DFT results

Calculations on the (110) surface of MgC2 (P42/mnm) (11.1 Å film) with MGGAC yield an ionization potential (IP) of 6.85 eV.

Calculations on a two-dimensional (2D) nanosheet of titanium tin sulfide (TiSn$_{2}$S$_{6}$) with PBEsol yield an ionization potential (IP) of 6.68 eV.

Calculations on a (001) surface slab of rubidium sodium magnesium oxide (RbNaMgO$_{2}$) (ca. 9 Å thick, in the ordered crystal's own setting, outermost Rb sites occupied by Cs) with HSE06 yield an ionization potential (IP) of 3.86 eV.

Calculations on a (100)-oriented surface of Ga$_{5}$NAs$_{4}$ (Imm2) (slab thickness = 3.8 Å) with LDA yield an ionization potential (IP) of 5.60 eV.

With HSE06, we obtain for a (110) surface slab of lead tin selenide (Pb$_{3}$SnSe$_{4}$) (slab thickness ca. 12 Å, Miller indices {100} in the underlying cubic lattice, Ge substitution at the outermost Sn positions) an ionization potential (IP) of 4.61 eV.

With HSE06, we obtain for the (010) surface of Cs2SrZn2S4 (C2/m) (4.1 Å film) an ionization potential (IP) of 4.40 eV.

Calculations on a (100)-oriented surface of Zn$_{2}$Cd$_{3}$S$_{2}$Te$_{3}$ (Imm2) (slab thickness = 4.3 Å) with r2SCAN yield an ionization potential (IP) of 5.28 eV.

Calculations on a (001)-oriented surface of potassium sodium zinc selenide (KNaZnSe$_{2}$) (C2/c) (slab thickness = 8.1 Å) with r²SCAN+D3(BJ) yield an ionization potential (IP) of 4.83 eV.